copper in Fm-3m, No. 225, Si-S pair (Si on Cu's site and S on Cu's site), cell with 108 lattice sites, actual separation 4.46 Å, nominal site separation 4.37 Å, 2 mutual host neighbours; PBEsol on rescaled r2SCAN geometries (remark: the same calculation in r2SCAN missed its lab check on indium's pairs in Cu and Ag); pair binding energy (positive when binding is favorable) -0.033 eV